First-principles data

crystal; space group; case; functional; remark; result
clean β-Si₃N₄(0001) surface; -; "Si atom (in SiH3; bonded to 3 H, and to N of the surface) of reacted Si2H6 (split into SiH2 (on N and Si), H (on Si) and SiH3 (on N and Si)), areal coverage of 0.67 per square nanometer"; r2SCAN on r2SCAN+rVV10 geometries; "the surface is metastable, as it has a lower form; other products may be lower"; "ground-state q_Bader(Si) 2.71 e; final-state Bader charge of Si, including the core-hole charge 1.97 e; adsorbate's uptake of Bader electrons in response to core ionisation (overstates the charge transfer) 0.48"
CoSi₂(111) (bare, Si-Co-Si termination); -; "surface Si atom (bonded to 3 Co and 3 Si, and to C of the adsorbate; level with the adsorbate-free surface's top heavy atom) beside reacted AlMeCl2 (split into AlCl2 (on Co) and CH3 (on Si)), areal coverage of 0.91 per square nanometer"; r2SCAN on r2SCAN+rVV10 geometries; other products may be lower; "ground-state q_Bader(Si) 1.08 e; final-state Bader charge of Si, including the core-hole charge 0.02 e"
W(110)-(2×1)-O (θ = 1/2, 3-fold hollow sites); -; "Si atom (in C3H9Si; bonded to 3 C, and to O of the surface) of the adsorbed product of the step SiMe3(NMe2) → SiMe3* + NMe2*, areal coverage of 0.88 per square nanometer"; r2SCAN on r2SCAN+rVV10 geometries; the product may have lower forms; "ground-state q_Bader(Si) 2.88 e; final-state Bader charge of Si, including the core-hole charge 2.17 e; adsorbate's uptake of Bader electrons in response to core ionisation (overstates the charge transfer) 0.47"
dried amorphous SiO2, with strained, exposed Si and 1.4 free OH per nm²; -; "surface Si atom (bonded to 4 O, and to N of the adsorbate; 1.0 Å below the adsorbate-free surface's top heavy atom) beside intact adsorbed ZrCp(NMe2)3, coverage 0.69 per nm²"; r2SCAN on r2SCAN+rVV10 geometries; "one small patch, and a learned potential made the glass; the surface is metastable, as it has a lower form; partly dissociated, with a bond stretched by over 18%; at best metastable, as a reacted form is lower"; "ground-state q_Bader(Si) 3.19 e; final-state Bader charge of Si, including the core-hole charge 3.23 e"
dimer-reconstructed Si₀.₅Ge₀.₅(100) bearing OH on Si and H on Ge in all dimers, in an alternating left-right pattern along the row; -; "surface Si atom (bonded to 3 Ge, and to F of the adsorbate; 2.7 Å below the adsorbate-free surface's top heavy atom) beside reacted ClF3 (split into Cl (on Si) and 3 × F (on Si)), areal coverage of 0.82 per square nanometer"; r2SCAN on r2SCAN+rVV10 geometries; "one random arrangement of the alloy; other products may be lower"; "ground-state q_Bader(Si) 1.17 e; final-state Bader charge of Si, including the core-hole charge 0.43 e"
Cu(111) (clean surface); -; Si atom (bonded to 2 H and 2 C, and to 2 Cu of the surface) of intact adsorbed SiH2Me2, areal coverage of 1.14 per square nanometer; r2SCAN on r2SCAN+rVV10 geometries; -; "ground-state q_Bader(Si) 2.31 e; final-state Bader charge of Si, including the core-hole charge 1.09 e; adsorbate's uptake of Bader electrons in response to core ionisation (overstates the charge transfer) 0.94"
clean 4H-SiC (112̄0); -; "surface Si atom (bonded to 3 C, and to Br of the adsorbate; level with the adsorbate-free surface's top heavy atom) beside reacted HBr (split into Br (on Si) and H (on C)), areal coverage of 0.93 per square nanometer"; r2SCAN on r2SCAN+rVV10 geometries; other products may be lower; "ground-state q_Bader(Si) 2.73 e; final-state Bader charge of Si, including the core-hole charge 1.77 e"
PdSi; Pnma; MnP-type structure, axes b < a < c; r2SCAN; -; "Bader charge of Si on the site beside 6 Pd and 2 Si 0.67 e; Bader charge of Pd on the site beside 6 Si and 4 Pd -0.67 e"
clean (1̄11)-oriented monoclinic ZrO₂ surface; -; Si atom (bonded to 2 H and 2 N, and to O of the surface) of intact adsorbed SiH2(NEt2)2, areal coverage of 0.75 per square nanometer; r2SCAN on r2SCAN+rVV10 geometries; -; "ground-state q_Bader(Si) 2.96 e; final-state Bader charge of Si, including the core-hole charge 2.57 e; adsorbate's uptake of Bader electrons in response to core ionisation (overstates the charge transfer) 0.32"
ScAl; Pm3̄m, No. 221; Si_Sc defect; r2SCAN; -; "Bader charge on Si -2.03 e; magnetic moment on the Si atom 0 μ_B; relaxation volume ΔV_rel -3.2 Å3; minimum Si-Al distance 2.64 Å; minimum Si-Sc distance 2.95 Å"